Calculated properties

According to vdW-DF-cx, Ni₃Al₄ (001) (space group C2/m, #12) (13.6 Å thick) has a density of states N(E) averaged over approximately E_F ± 0.2 eV of 0.499 states/eV per atom. At the DFT-LDA level, PdAuSn₂ (112̄0) (space group P3̄m1, #164) (8.3 Å thick) (remark: doubtful) shows a density of states N(E) averaged over approximately E_F ± 0.2 eV of 0.528 states/eV per atom. At the GGA-PBEsol level, TaMoN₂ (112̄0) (space group P3m1, #156) (4.6 Å thick) shows a density of states N(E) averaged over approximately E_F ± 0.2 eV of 0.401 states/eV per atom. According to GGA-PBE, L12 Pd₃Fe (111) (6.7 Å thick) has a density of states N(E) averaged over approximately E_F ± 0.2 eV of 0.974 states/eV per atom, a spin polarisation of the electronic states near the Fermi level of -51.54 % and a maximum site-projected spin moment of 3.325 Bohr magnetons. At the MS2 level, a (100)-oriented slab of Ba₄Sr (slab thickness ca. 11 Å, Miller indices {210} in the underlying cubic lattice, Cs substitution at the outermost Ba positions) shows a density of states N(E) averaged over approximately E_F ± 0.2 eV of 1.433 states/eV per atom. According to r²SCAN+SOC, Ru₅Rh₂ (space group C2/m, #12) has a density of states N(E) averaged over approximately E_F ± 0.2 eV of 1.019 states/eV per atom. At the GGA-PBEsol level, BaRhAgAs₂ (100) (space group I4̄m2, #119) (6.7 Å thick) shows a density of states N(E) averaged over approximately E_F ± 0.2 eV of 0.456 states/eV per atom. At the GGA-PBE level, the (110) surface of tetragonal WSi2 (space group I4/mmm) (9.1 Å film) shows a density of states N(E) averaged over approximately E_F ± 0.2 eV of 0.504 states/eV per atom. At the GGA-PBE level, ZrTiSi₄ (110) (space group F222, #22) (8.6 Å thick) shows a density of states N(E) averaged over approximately E_F ± 0.2 eV of 0.629 states/eV per atom. According to GGA-PBEsol, a (010)-oriented slab of PdNiSi₂ (film thickness ~11 Å, plane indexed on the ordered lattice, Sn replacing the outermost Si atoms) has a density of states N(E) averaged over approximately E_F ± 0.2 eV of 0.391 states/eV per atom. At the GGA-PBEsol level, B33 ZrNi (space group Cmcm) shows a density of states N(E) averaged over approximately E_F ± 0.2 eV of 0.688 states/eV per atom and an average Fermi velocity of 3.135 10⁵ m/s. At the GGA-PBEsol level, a (111)-oriented slab of Co (thickness ≈ 8 Å, Ag substituted for the outermost Co) shows a density of states N(E) averaged over approximately E_F ± 0.2 eV of 0.451 states/eV per atom, a spin polarisation of the electronic states near the Fermi level of -34.26 % and a maximum site-projected spin moment of 1.634 Bohr magnetons. At the DFT-LDA level, the (10-10) surface of AuCuSb2 (space group P-3m1) (11.1 Å film) (remark: doubtful) shows a density of states N(E) averaged over approximately E_F ± 0.2 eV of 0.328 states/eV per atom. According to vdW-DF-cx, an isolated sheet of Ta₂WS₆ (space group Cm, #8) (1-layer-thick film) has a density of states N(E) averaged over approximately E_F ± 0.2 eV of 0.548 states/eV per atom. At the BLYP level, the (100) surface of IrO2 (space group P42/mnm) (4.5 Å film) shows a density of states N(E) averaged over approximately E_F ± 0.2 eV of 1.023 states/eV per atom. At the PW91 level, TiGeSi (space group C2/c, #15) shows a density of states N(E) averaged over approximately E_F ± 0.2 eV of 0.360 states/eV per atom.